Ge–H bond-breaking reaction between the OH⁻ anion and the Ge model cluster GeH2(GeH3)-H with water as solvent, 3 further explicit waters, etchant at 1 mol/L, an alternative to the lowest path found, direct path with no adduct by DLPNO-CCSD(T)/CBS//B3LYP-D4 plus ωB97M-V/SMD solvation (remark: this method missed its lab check; ωB97M-V's barriers for Ge and SiGe are far above those from measured etch rates) → Gibbs energy of activation at 25 °C taken as the largest increase from the reactants or any preceding minimum 150.9 kJ/mol
TiAl (P4/mmm), slip by 1/2[1-10] on (111), under 3% compressive strain along the plane's normal, counting the work against that constant stress by r²SCAN (remark: not checked against measurements; a lower, probably false magnetic state was set aside) → unstable SFE with both in-plane and out-of-plane relaxation 612 mJ/m², normalised shear displacement at the peak of the γ-line, relaxed laterally and along the normal 0.3
gas-phase reaction Y(iBu)3 → YH(iBu)2 + Me2C=CH2 by ωB97M-V//PBE0-D3(BJ) (remark: not checked against measurements; the saddle lies below the separated products) → HTS − H_reactants at 298 K, single step 60.6 kJ/mol, Gibbs free energy of activation at 298 K and 1 bar (one step) 60 kJ/mol, Gibbs free energy of activation at 500 K and 1 bar (one step) 61 kJ/mol, Gibbs free energy of activation at 700 K and 1 bar (one step) 61 kJ/mol
gaseous Co(CO)(NO)(PH3)⁺, doublet, cation of: carbonyl(nitrosyl)(phosphine)cobalt by ωB97X-D3(BJ) → Hirshfeld spin population on the nitrosyl ligand -0.81, Hirshfeld spin on the phosphine ligand 0.03
α-cristobalite SiO2(101) with 4.9 single Si-OH groups per nm², etch step (*O)3Si(OH) + HF(g) + MeOH(g) → (*O)3SiF + CH3OH(g) + H2O(g) (HF replacing OH, with MeOH as the proton's relay), 1.63 nm² cell by HSE06-D3(BJ)//r2SCAN+rVV10 (remark: r2SCAN+rVV10 missed its lab check on barriers) → activation energy from the adsorbed state 1.01 eV, relative energy of the transition state, with the separated reactants as zero -0.35 eV, barrier for the reverse step, starting from the adsorbed products 1.02 eV, maximum energy climb along the path through desorption, from any state to a later one 1.06 eV
(110) surface of molybdenum with a 2×1 superstructure of oxygen in threefold hollows at half-monolayer coverage, N atom (bonded to 3 C; one of 2 alike) of intact adsorbed 1,3-dimethylimidazol-2-ylidene, coverage 0.89 per nm² by r2SCAN ΔSCF on r2SCAN+rVV10 geometries (remark: its lab check passed, but had no case like this) → N 1s binding energy (referenced to the Fermi level, calibrated to one measured line) 400.70 eV
the transition state of the gas-phase silylation ZrF4 + Si2H6 → Zr(SiH3)F3 + SiH3F, singlet path by ωB97X-D3(BJ) → interatomic distance R(Zr-F) of the cleaving bond 2.25 Å, breaking-bond Zr-F MBO 0.27, breaking Si-Si bond distance 2.68 Å, Mayer bond order (MBO) of the Si–Si bond being broken 0.52, Zr-Si distance (forming bond) 2.77 Å, Mayer bond order of the forming Zr-Si bond 0.53
amorphous mixed oxide of indium, gallium and zinc in the atomic proportions 4:1:1, O atom (neighbours Ga at 1.86 Å (which has 4 O), Ga at 1.99 Å (4 O), In at 2.05 Å (4 O); 2.4 Å from the defect) at an O vacancy holding two H (charge 0; as two H on metals; the missing O was bonded to 3 In and 1 Ga; nearest metals In at 2.2 Å, In at 2.2 Å, In at 2.2 Å, Ga at 2.3 Å and In at 3.1 Å) by r2SCAN ΔSCF (remark: not checked against measurements; a learned potential made the glass) → ΔEB(O 1s) with respect to the pristine-film O average 0.21 eV
reaction SiBr2I* → SiBr2* + I* on Si-terminated ZrSi2(021) (axes c < a < b) by harmonic transition-state theory on r2SCAN+rVV10//rev-vdW-DF2 (remark: the same calculation in rev-vdW-DF2 missed its lab check on barriers) → log10(kf/s⁻¹) at 200 °C 11.7, log10(kf/s⁻¹) at 300 °C 11.8, log10(kf/s⁻¹) at 400 °C 11.9, log10(k_rev/s⁻¹) at 300 °C, per site at unit coverages 2.9
Al(CH3CH(CH2)CH3)F2 adsorbed on Al/Ir-terminated IrAl(110) by detailed balance with unit sticking on r2SCAN+rVV10//rev-vdW-DF2 (remark: the same calculation in rev-vdW-DF2 missed its lab check on binding energies) → log10 of the desorption rate constant in s⁻¹ at 200 °C -7.3, log10 of the desorption rate constant in s⁻¹ at 300 °C -2.8, log10 of the desorption rate constant in s⁻¹ at 400 °C 0.3
hydrogenated amorphous carbon (a-C:H) with 36% H (modelled as C96H54), one N2 molecule, at one cell's lowest site, centred 2.33 Å from the nearest atom of the undisturbed glass, closest contact N to H 2.41 Å by r2SCAN on r2SCAN+rVV10 geometries (remark: not checked against measurements; the glass is a bond-switching model; for the intact gas, which may also react with the glass) → dissolution energy (referenced to the free gas, negative if favorable) 0.16 eV
atomic O adsorbed on Rh(111) precovered with 9.9 CO per nm², 1.01 nm² cell by optB88-vdW//rev-vdW-DF2 (remark: the same calculation in rev-vdW-DF2 missed its lab check on clean surfaces) → formation energy referenced to gas-phase H2O and H2 0.69 eV, adsorption energy difference from the bare surface (positive if weaker) 0.53 eV